Calculated properties

Q: What does LC-ωPBE give for a neutral O monovacancy (site 3 of 3) in NaTaO3 (space group Cmcm) (40-atom supercell) (remark: doubtful: the moment doesn't fit the electron count, so bands are partly filled on this k-mesh)?
A: The calculated largest Eg near the Fermi energy is 3.426 eV, the calculated energy of the lowest unoccupied state relative to the highest occupied state is 0.000 eV, the M_tot per cell is 1.75 μB and the highest spin moment of any atom is 0.169 μB.
Experiment gives NaTaO3 (perovskite) a band gap of 4.0 eV (undoped photocatalyst).

Q: What does HSE06 give for Ag2SbTe2Se (space group Cmc2_1)?
A: The calculated bandgap energy is 0.00 eV.

Task: estimate the r2SCAN result for the (010) face of Mg2Cd3Se2Te3 (space group Imm2) (6.7 Å thick film).
Answer: E_vac − E_VBM 5.71 eV

Task: estimate the r2SCAN result for Rb2BaCd2SeS3 (space group Cm).
Answer: heat of formation -1.36 eV per atom